According to r2SCAN+rVV10, the (0001) surface of β-Si3N4 carrying 6.0 fluorine atoms and 6.0 NH groups per nm², following HF adsorption to a coverage of 2.7 nm⁻² (1.50 nm² supercell) (remark: a rebuilt layer, which a real surface needn't reach; from a provisional projection) has a ⟨ICOHP⟩ of H–N bonds, added H bound to 1 N of -8.78 eV and a mean ICOBI per H–N bond, added H with 1 N neighbours of 0.80.

According to r2SCAN+rVV10, AlN(10-10), with one NH2 on each top Al and one H on each top N, after adsorbing 8.6 HCl per nm² (0.93 nm² supercell) (remark: from a provisional projection) has a ⟨ICOHP⟩ of H–N bonds, added H bound to 1 N of -8.41 eV and a mean ICOBI per H–N bond, added H with 1 N neighbours of 0.79.